First-principles data

With LDA (VWN), we obtain for MgCdZn2O4 [I-4m2] (+3% biaxial strain in the (001) plane) a calculated VBM–CBM gap of 0.3 eV.
Calculations on Co₄Si [I4/m] ([001] axis strained uniaxially by -0.5%) with HSE06 yield a calculated VBM–CBM gap of 0.0 eV.